DFT results

* W(110) surface with a 1/2 ML (2×1) oxygen overlayer in threefold sites, surface W atom (bonded to 2 O and 10 W, and to N of the adsorbate; 1.0 Å below the adsorbate-free surface's top heavy atom) beside the adsorbed product of the step Ti(NMe2)4 → Ti(NMe2)3* + NMe2*, adsorbed at an areal density of 0.88/nm²: RPBE ΔSCF on r2SCAN+rVV10 geometries (remark: its lab check passed, but had no case like this; the product may have lower forms) W 4f7/2 binding energy (referenced to the Fermi level, calibrated to one measured line) 31.88 eV, ΔBE(W 4f7/2) vs. the substrate peak 0.49 eV